Simulation summary

Crystal; Space group; System; Method; Remark; Surface energy per unit area [J/m2]
YNbO4 (yttrium niobate); P21; (100) facet, 5.1 Å film; GGA-PBEsol; -; 0.98
Co3Ag; Pmmn; (100) facet, 4.1 Å film; GGA-PBEsol; -; 1.78
Ga2AlAs3; Imm2; (010) facet, 18.3 Å film; vdW-DF-cx; doubtful: it includes the strain energy of another functional's geometry; 0.76
VNbS4; Cmmm; (010) facet, 4.1 Å film; GGA-PBE; doubtful: it includes the strain energy of another functional's geometry; 0.58